DFT results

When a neutral Zr self-interstitial (Zr_i) in monoclinic Zr2Cu2Ga3 [P2_1/m] (28-atom simulation cell, with respect to the elemental phases) is calculated with SOGGA (remark: doubtful: it includes the strain energy of another functional's geometry), the defect formation enthalpy ΔHf is 2.4 eV.

We ran r²SCAN on a neutral P vacancy (VP) (6-fold site) in hexagonal MnCo6P4 [P-6m2] (33-atom simulation cell, with respect to the elemental phases) and found that its defect formation enthalpy ΔHf is 2.6 eV.

When neutral Li at an interstitial site (Li_i) in cubic Sc2MnS4 [Fd-3m] (28-atom simulation cell, with respect to the elemental phases) is calculated with GGA-PBEsol (remark: not the ground state; doubtful: it includes the strain energy of another functional's geometry), the defect formation enthalpy ΔHf is -1.1 eV.

When a neutral Br vacancy (VBr) in a sheet of Cu2SnBr6 (36-atom simulation cell, with respect to the elemental phases) is calculated with PET-OMat-S+D3(BJ) (machine-learned potential), the defect formation enthalpy ΔHf is 1.6 eV.

We ran HSE on a neutral Te vacancy (VTe) in cubic LiCu3TiTe4 [P-43m] (36-atom simulation cell, with respect to the elemental phases) (remark: doubtful: it includes the strain energy of another functional's geometry) and found that its defect formation enthalpy ΔHf is 3.7 eV.

We ran HSE on neutral Li at an interstitial site (Li_i) in monoclinic CsSnF2Br [Cm] (35-atom simulation cell, with respect to the elemental phases) (remark: doubtful: it includes the strain energy of another functional's geometry) and found that its defect formation enthalpy ΔHf is -0.7 eV.

When a neutral Mo vacancy (VMo) in cubic Mo3Cr [Pm-3n] (32-atom supercell, Mo-rich conditions) is calculated with r2SCAN-L (remark: doubtful: it includes the strain energy of another functional's geometry), the defect formation enthalpy ΔHf is 3.2 eV.

When neutral Ba on the Ca site (BaCa) in orthorhombic Ba3CaMg [Cmcm] (30-atom simulation cell, with respect to the elemental phases) is calculated with HSE (remark: doubtful: it includes the strain energy of another functional's geometry), the defect formation enthalpy ΔHf is 0.2 eV.

We ran r2SCAN+SOC on a neutral In vacancy (VIn) (next to 12 Cu, 3 Hf and 1 In) in triclinic HfCu8In3 [P1] (36-atom simulation cell, with respect to the elemental phases) (remark: doubtful: it includes the strain energy of another functional's geometry) and found that its defect formation enthalpy ΔHf is 1.3 eV.

We ran r2SCAN+rVV10 on a neutral F vacancy (VF) (site 2 of 3) in triclinic CrGe2F6 [P-1] (36-atom simulation cell, with respect to the elemental phases) and found that its defect formation enthalpy ΔHf is 4.9 eV.

When a neutral S vacancy (VS) (site 1 of 6) in trigonal Cd4HgZnS6 [P3m1] (36-atom simulation cell, with respect to the elemental phases) is calculated with PET-OMat-S (machine-learned potential), the defect formation enthalpy ΔHf is 2.8 eV.

When neutral Ir on the Rh site (IrRh) in tetragonal La2Ir3RhSi4 [P-4m2] (40-atom simulation cell, with respect to the elemental phases) is calculated with GGA-PBEsol, the defect formation enthalpy ΔHf is 0.1 eV.

When neutral Si on the Cu site (SiCu) in wurtzite-stannite Cu2MnSiS4 (32-atom simulation cell, with respect to the elemental phases) is calculated with GGA-PBEsol, the defect formation enthalpy ΔHf is 2.1 eV.

When a neutral Al-on-Fe antisite in FeAlF6 [P-31c] (48-atom cell, from the pure elements) is calculated with GGA-PBEsol, the defect formation enthalpy ΔHf is -5.6 eV.

When a neutral Al vacancy (site 1 of 3) in Ti3CuAl2 [P2/m] (24-atom cell, from the pure elements) is calculated with r²SCAN, the defect formation enthalpy ΔHf is 3.0 eV.

When a neutral Cs vacancy (VCs) in rhombohedral Cs2K2HgAs2 [R-3m] (28-atom simulation cell, with respect to the elemental phases) is calculated with r2SCAN+rVV10, the defect formation enthalpy ΔHf is 1.9 eV.

When neutral La on the Pt site (LaPt) (4-fold site) in tetragonal La2Pt3InGe4 [P-4m2] (30-atom simulation cell, with respect to the elemental phases) is calculated with GGA-PBEsol (remark: doubtful: the cell, or its vacuum, may be too small for this result), the defect formation enthalpy ΔHf is 2.2 eV.

When a neutral Co-on-Ir antisite in Fe4IrCoSi2 [P-4m2] (32-atom cell, from the pure elements) is calculated with GGA-PBEsol, the defect formation enthalpy ΔHf is -0.1 eV.

We ran SOGGA on a neutral As-on-Ga antisite (next to 4 As) in InGa5P3As3 [Pmm2] (24-atom cell, from the pure elements) and found that its defect formation enthalpy ΔHf is 2.1 eV.

We ran AM05 on a neutral B interstitial in HfTiMo2N2 [Pm] (24-atom cell, from the pure elements) (remark: doubtful: it includes the strain energy of another functional's geometry) and found that its defect formation enthalpy ΔHf is 0.3 eV.

When a neutral Se interstitial in MgCd2Zn2Se5 [R3m] (40-atom cell, from the pure elements) is calculated with GGA-PBEsol, the defect formation enthalpy ΔHf is 1.4 eV.

We ran HSE on a neutral Li vacancy (VLi) (6-fold site) in rhombohedral NaLi4NBr2 [R-3m] (32-atom simulation cell, with respect to the elemental phases) (remark: doubtful: it includes the strain energy of another functional's geometry) and found that its defect formation enthalpy ΔHf is 1.7 eV.

When a neutral La-on-Ba antisite (site 2 of 2) in Ba3LaSn2O9 [P-3m1] (30-atom cell, from the pure elements) is calculated with HSE (remark: doubtful: it includes the strain energy of another functional's geometry), the defect formation enthalpy ΔHf is -3.4 eV.

When neutral O at an interstitial site (O_i) in tetragonal Mg4RhNi [I422] (24-atom simulation cell, with respect to the elemental phases) is calculated with LDA (remark: doubtful: it includes the strain energy of another functional's geometry), the defect formation enthalpy ΔHf is -4.2 eV.

When a neutral Te vacancy (VTe) in hexagonal Zr2BTe [P6_3/mmc] (32-atom simulation cell, with respect to the elemental phases) is calculated with r²SCAN, the defect formation enthalpy ΔHf is 3.4 eV.

We ran PET-MAD-S 1.6 (machine-learned potential) on a neutral Ga vacancy (VGa) (site 4 of 4) in tetragonal Sr2Zn3Ga5 [P-4m2] (30-atom simulation cell, with respect to the elemental phases) and found that its defect formation enthalpy ΔHf is 1.2 eV.

When neutral Ar at an interstitial site (Ar_i) in trigonal CsAgZrF6 [P312] (27-atom simulation cell, with respect to the elemental phases) is calculated with HSE (remark: doubtful: it includes the strain energy of another functional's geometry), the defect formation enthalpy ΔHf is 0.4 eV.

When a neutral O vacancy (VO) (2-fold site) in tetragonal RbNaTa2O6 [P4/mmm] (30-atom simulation cell, with respect to the elemental phases) is calculated with BLYP (remark: doubtful: it includes the strain energy of another functional's geometry), the defect formation enthalpy ΔHf is 5.9 eV.

When neutral Pt on the Al site (PtAl) in tetragonal Sr3Pt4Al4 [I-42m] (33-atom simulation cell, with respect to the elemental phases) is calculated with HSE (remark: doubtful: it includes the strain energy of another functional's geometry), the defect formation enthalpy ΔHf is 0.5 eV.

When a neutral In vacancy (site 1 of 3) in In3Ga5As8 [Pm] (32-atom cell, from the pure elements) is calculated with r²SCAN (remark: doubtful), the defect formation enthalpy ΔHf is 3.5 eV.

We ran PET-OMAD-S (machine-learned potential) on a neutral Mg vacancy (VMg) (14-fold site) in tetragonal Mg2Pd [I4_1/amd] (48-atom supercell, Mg-rich conditions) and found that its defect formation enthalpy ΔHf is 1.7 eV.

We ran r²SCAN on neutral Nb on the Hf site (NbHf) (site 1 of 2) in monoclinic Hf3NbTi2C6 [C2/m] (24-atom simulation cell, with respect to the elemental phases) and found that its defect formation enthalpy ΔHf is 0.7 eV.